Simulation summary

Ba3RuSb2O6 in P-3m1 by r²SCAN → mean atomic volume 17.1 Å3/atom
monoclinic Ru7Si2O12 in C2/c, constrained to the Fe7Si2O12 lattice by MACE-MPA-0 (machine-learned potential) → wavenumber of the lowest-lying optical phonon at the Brillouin zone centre (negative if imaginary) -48.94 cm^-1
Zr2BiSb3 in Fmm2 by MACE-MPA-0 (machine-learned potential) (remark: without LO-TO splitting) → highest-frequency Γ mode without LO–TO splitting 169 cm^-1
KGeP in R3m by GGA-PBEsol → effective mass of electrons 0.31 mₑ